Computed values

vanadium iridium phosphide (VIrP) (Pnma); r²SCAN; bulk modulus K: 223 GPa